interstitially incorporated Fe in amorphous Si$_{3}$N$_{4}$, charge -1, Fermi level at the gap centre, ⟨lowest-energy site⟩ averaged over the simulation cells
functional: PBEsol on r2SCAN geometries
remark: not checked against measurements; a learned potential made the glass; the guest binds to a flaw of the glass in some cells; this method may prefer other sites
solution energy (against bulk Fe): 2.16 eV
solution energy (against a free Fe atom): -3.50 eV

cubic diamond (C), substitutional Ni impurity ($\mathrm{Ni_{C}}$), charge +1, spin 1/2, about C2v symmetry, nucleus: C with 4 C at 1.52 to 1.56 Å, 2.47 Å from the atom with the most spin, mean of 4 alike
functional: r2SCAN on HSE06 geometries
net spin on the atom (in its Voronoi cell): -0.003 electrons

F-substituted SrO-terminated tetragonal SrTiO$_{3}$(001), initially bare, with 2.5 O per nm² each swapped for 2 F, reaction O(surface) + F2(g) → 2 F(surface) + 1/2 O2(g), 1.21 nm² surface cell
functional: HSE06//r2SCAN+rVV10
remark: not checked against measurements
mean reaction energy (from zero up to this coverage): -5.71 eV

diamond cubic Si, Cr-Ga pair ($\mathrm{Cr_{i}}$–$\mathrm{Ga_{Si}}$), charge +1, spin 2, about Cs symmetry, nucleus: Si with 4 Si at 2.33 to 2.41 Å and 1 Cr at 2.54 Å, 2.54 Å from the atom with the most spin
functional: DD-PBE0 on HSE06 geometries
net spin on the atom (in its Voronoi cell): 0.069 electrons